Computed values

Q: What does r2SCAN give for WCu3KS4 (P2_1) (gap: HSE06, wavelength: 589, thickness: 500)?
A: The theoretical Kane energy parameter of the lowest vertical band-to-band transition is 0.00 eV.

Task: estimate the r2SCAN result for wurtzite GaAs (P6_3mc) (gap: HSE06, wavelength: 589, thickness: 500).
Answer: theoretical Kane energy parameter of the lowest vertical band-to-band transition 10.92 eV

Q: What does r2SCAN give for Sr2SbAs3O12 (P-31m) (gap: HSE06, wavelength: 589, thickness: 500)?
A: The theoretical Kane energy parameter of the lowest vertical band-to-band transition is 0.00 eV.

Task: estimate the r²SCAN+U result for SnFe8Cs8Si15O48 (P1) (gap: HSE06, wavelength: 589, thickness: 500).
Answer: theoretical Kane energy parameter of the lowest vertical band-to-band transition 4.44 eV

Q: What does r2SCAN give for NbAgKCsS4 (C2/c) (gap: HSE06, wavelength: 589, thickness: 500)?
A: The theoretical Kane energy parameter of the lowest vertical band-to-band transition is 0.20 eV.

Task: estimate the r2SCAN result for Ga2ScLu3Sr9O18 (P-3c1) (gap: HSE06, wavelength: 589, thickness: 500).
Answer: theoretical Kane energy parameter of the lowest vertical band-to-band transition 1.63 eV

Task: estimate the r²SCAN+rVV10 result for Sn5TiO12 (P2/c) (gap: HSE06, wavelength: 589, thickness: 500).
Answer: theoretical Kane energy parameter of the lowest vertical band-to-band transition 0.68 eV

Q: What does r²SCAN+rVV10 give for Zn11Na2S12 (P-4m2) (gap: HSE06, wavelength: 589, thickness: 500)?
A: The theoretical Kane energy parameter of the lowest vertical band-to-band transition is 2.13 eV.

Q: What does r2SCAN give for Ga32As8P23N (P-42m) (gap: HSE06, wavelength: 589, thickness: 500)?
A: The theoretical Kane energy parameter of the lowest vertical band-to-band transition is 2.77 eV.